Sb₂SSeTe in R3m, no. 160 (ε_biax = -0.75% in the (0001) plane) was studied in PBE+D3, where its calculated smallest valence-to-conduction band gap at the same k-point equals 0.540 eV. Within LDA, Au₂HgSiTe₄ in I4̄2m, no. 121 (remark: without LO-TO splitting) is found to have a highest phonon wavenumber at q = 0 (without LO–TO splitting) of 337 1/cm.